DFT results

According to DFT-r2SCAN, Sc3GaZr3O12 in R3, No. 146 has a compression modulus of 206 GPa.

According to DFT-r2SCAN, Sc2TiO5 in Cm (temperature: 300) has a lattice thermal conductivity along the most conductive direction at 300 K (BTE, r2SCAN) of 10.02 W m-1 K-1, a Tr(κL)/3 of the isotopically pure material at 300 K (BTE, r2SCAN functional) of 8.08 W m-1 K-1, a 4ph scattering rate Γ_4ph normalised by the total rate for heat-carrying modes at 300 K (BTE with r2SCAN force constants) of 5.3 %, a phonon mean free path at which the normalized cumulative κL reaches 0.5 (BTE with r2SCAN, T = 300 K) of 31.4 nm, an a-axis lattice thermal conductivity at 300 K (r2SCAN, phonon BTE) of 5.91 W m-1 K-1 and a b-axis lattice thermal conductivity at 300 K from the Boltzmann transport equation with r2SCAN of 10.02 W m-1 K-1.

At the DFT-r2SCAN level, Hf4Ta3Mo4Os in P4/mmm shows a compression modulus of 189 GPa.

According to DFT-r2SCAN, Cs2CaSnF6 in Fm-3m, No. 225 has a ¹¹⁹Sn QS of 0.00 mm/s.

At the DFT-r2SCAN level, AgZnGeTe3 in P21/c shows an elastic shear modulus of 12 GPa and a Young's modulus of 32 GPa.

According to r2SCAN+rVV10, HgTe2 in P3221, No. 154 has a formation energy of -0.07 eV atom⁻¹.

According to DFT-HSE06, Al3BN4 in Pmn21, No. 31 has a magnetic moment per atom of 0.00 Bohr magnetons per atom.

According to r2SCAN+U, Ba6SrNi2O9 in I4mm has an elastic shear modulus of 35 GPa and a Young's modulus of 92 GPa.